Calculated properties

r²SCAN on r²SCAN+rVV10 geometries gives a free-standing (001) slab of monoclinic (P21/c) HfO$_2$ with 6 cation layers (26 Å² surface cell, 4 H$_2$O added to each of the top and bottom faces) (remark: the same calculation in r2SCAN+rVV10 missed its lab check) a surface energy (mean of both faces, relative to the crystal and free H2O at 0 K) of -0.95 J/m² and an energy change from the bare film (per H2O taken up, negative if favorable) of -1.116 eV.
PBEsol on r²SCAN+rVV10 geometries predicts that a freestanding ZrO$_2$ membrane with (110) faces and 5 cation layers, derived from the cubic Fm-3m polymorph (clean surface, symmetry-constrained) (remark: not checked against measurements; keeps its phase only while its symmetry is held) has a surface energy (mean of both faces) of 1.52 J/m², an energy relative to the bulk monoclinic (P21/c) phase of 834.2 meV per cation and a magnitude of the difference between its faces' vacuum levels of 0.00 eV.
LDA on r²SCAN+rVV10 geometries predicts that a free-standing (11-20) film of 6 cation layers cut from α (corundum, R-3c) Al2O3 (indexed on a 4.8 × 4.8 × 13.0 Å cell, with 2 × (O replaced by NH) on each face per 36 Å² cell) (remark: not checked against measurements) has a surface energy (mean of both faces, relative to the crystal and free NH3 and H2O at 0 K) of 3.04 J/m², an energy relative to the bulk α (corundum, R-3c) phase and free NH3 and H2O at 0 K of 562.0 meV per cation and an energy change from the bare film (per O replaced by NH, taking up NH3 and giving off H2O, negative if favorable) of 0.705 eV.
PBEsol on r²SCAN+rVV10 geometries gives a free-standing wurtzite (P6_3mc) GaN(0001) slab with 4 cation layers (2×2 lateral cell of 35 Å², positive face decorated with OH⁻ and negative face with H⁺, 3 per face per cell) (remark: not checked against measurements) a surface energy (mean of both faces, relative to the crystal and free H2O at 0 K) of 0.24 J/m² and an energy relative to the bulk wurtzite (P63mc) phase and free H2O at 0 K of 65.6 meV per cation.
r²SCAN on r²SCAN+rVV10 geometries gives a freestanding anatase (I41/amd) TiO$_2$ (112) slab with 6 cation layers (29 Å² surface cell, 4 H$_2$O added to each of the top and bottom faces) (remark: the same calculation in r2SCAN+rVV10 missed its lab check) a surface energy (mean of both faces, relative to the crystal and free H2O at 0 K) of -0.91 J/m² and an energy change from the bare film (per H2O taken up, negative if favorable) of -0.863 eV.
RPBE//rev-vdW-DF2 gives the (103) surface of Al3Ta (I4/mmm) (outer planes as cut: Al/Al/Ta/Al at depths of 0.0/0.6/1.1/1.7 Å, axes: 3.8 × 3.8 × 8.6 Å) (remark: not checked against measurements) a surface energy (at mid-range chemical potentials) of 1.84 J/m².
r²SCAN+rVV10 predicts that a free-standing (111) film of 2 cation layers cut from polar orthorhombic (Pca21) Hf0.5Zr0.5O2 (polar axis c, Hf and Zr in alternate planes, 1×2 cell, with 1 × (O²⁻ added on the positive face and O²⁻ taken off on the negative face) per 91 Å² cell) (remark: not checked against measurements; it may have no barrier to the lower form; only metastable) has a surface energy (mean of both faces) of 1.76 J/m², an energy relative to the bulk monoclinic (P21/c) phase of 1283.8 meV per cation, an energy change from the bare film (per pair of charges put on the faces, negative if favorable) of 2.586 eV, an energy above the lowest structure found for this film of 178 meV per cation, a vacuum level at the polarization's positive face minus that at its negative face of 0.41 eV and a change in ionisation energy from the bare film (from the bulk band edge, mean of both faces) of -0.09 eV.
LDA on r²SCAN+rVV10 geometries predicts that free-standing GeO$_2$ in the rutile structure (P42/mnm, (001) slab, thickness = 16 cation layers) (uncovered surfaces) (remark: not checked against measurements) has a surface energy (mean of both faces) of 2.51 J/m², an energy relative to the bulk rutile (P42/mnm) phase of 379.6 meV per cation and a magnitude of the difference between its faces' vacuum levels of 0.00 eV.
optB88-vdW//rev-vdW-DF2 predicts that the (102) surface of Rh2Si (Pnma) (outer planes as cut: Si/Rh/Rh/Rh at depths of 0.0/0.2/0.7/1.1 Å, axes: 5.5 × 3.9 × 7.4 Å) (remark: not checked against measurements) has a surface energy (at mid-range chemical potentials) of 2.60 J/m².
RPBE//rev-vdW-DF2 gives the (011) face of titanium disilicide (TiSi$_2$) (#70) (outer planes as cut: Si2/Ti2/Si2/Si2 at depths of 0.0/1.0/1.9/3.0 Å, axes: 4.8 × 8.3 × 8.5 Å) (remark: not checked against measurements) a surface energy of 1.74 J/m².
r²SCAN+rVV10 on rescaled PBEsol geometries predicts that the (110) face of nickel monoaluminide (NiAl) (#221) (no reconstruction) (remark: not checked against measurements) has a surface energy of 2.01 J/m².
rev-vdW-DF2 predicts that the (210) surface of HfSi (Pnma) (outer planes as cut: Si2/Si2/Hf2/Hf2 at depths of 0.0/1.7/1.9/2.4 Å, axes: 6.9 × 3.8 × 5.2 Å) (remark: not checked against measurements) has a surface energy (at mid-range chemical potentials) of 2.32 J/m², a surface energy (Si-poor limit) of 2.56 J/m² and a surface energy (Si-rich limit) of 2.08 J/m².
PBEsol predicts that the (501) face of titanium nitride (TiN) (#225) (vicinal to (100), no surface reconstruction) (remark: not checked against measurements) has a surface energy of 1.85 J/m².
optB88-vdW//rev-vdW-DF2 gives the (001) face of dinickel silicide (Ni$_2$Si) (#62) (outer planes as cut: Si/Ni/Ni/Si at depths of 0.0/0.6/1.3/1.9 Å, axes: 5.0 × 3.7 × 7.0 Å) (remark: not checked against measurements) a surface energy (at mid-range chemical potentials) of 2.12 J/m².
PBEsol gives the (40-41) face of ruthenium (Ru) (#194) (miscut from (10-10), no reconstruction, short first interlayer spacing on the terrace, second-lowest-energy step-edge termination (PBEsol), minimum coordination number 6 at Ru) (remark: not checked against measurements) a surface energy of 3.63 J/m².
optB88-vdW//rev-vdW-DF2 predicts that the (110) face of copper dialuminide (CuAl$_2$) (#140) (outer planes as cut: Al/Cu2/Al/Al2 at depths of 0.0/0.8/1.6/2.9 Å, axes: 6.0 × 6.0 × 4.9 Å) (remark: not checked against measurements) has a surface energy (at mid-range chemical potentials) of 1.17 J/m².
RPBE//rev-vdW-DF2 gives the (10-13) face of vanadium disilicide (VSi$_2$) (#180) (outer planes as cut: Si2/Si/V2/Si at depths of 0.0/0.3/0.6/1.0 Å) (remark: not checked against measurements) a surface energy (at mid-range chemical potentials) of 2.06 J/m².
PBEsol on r²SCAN+rVV10 geometries gives a cubic ZnO (110) slab model (rock salt, Fm-3m, 9 cation layers, no substrate) (uncovered surfaces) (remark: not checked against measurements) a surface energy (mean of both faces) of 1.61 J/m², an energy relative to the bulk wurtzite (P63mc) phase of 513.2 meV per cation, an energy of the crystal that it was cut from relative to the bulk wurtzite (P63mc) phase of 226.5 meV per cation and a magnitude of the difference between its faces' vacuum levels of 0.00 eV.
r²SCAN+rVV10 on rescaled PBEsol geometries predicts that the (6 5 -1) surface of Nb (Im-3m) (unreconstructed, vicinal to (110)) (remark: not checked against measurements) has a surface energy of 2.59 J/m².
r²SCAN+rVV10//rev-vdW-DF2 predicts that the (111) face of rhodium silicide (RhSi) (#62) (outer planes as cut: Rh/Si2/Rh/Si at depths of 0.0/0.1/0.3/0.4 Å, axes: 5.6 × 3.1 × 6.4 Å) (remark: not checked against measurements) has a surface energy of 2.51 J/m².
optB88-vdW//rev-vdW-DF2 predicts that the (001) face of iridium monosilicide (IrSi) (#62) (outer planes as cut: Ir/Si/Si/Ir at depths of 0.0/0.9/1.7/2.6 Å, axes: 5.6 × 3.3 × 6.3 Å) (remark: not checked against measurements) has a surface energy of 2.72 J/m².